DFT results

1. H₂O₆P₂Zr in P-3: optPBE-vdW formation energy -2.27 eV atom⁻¹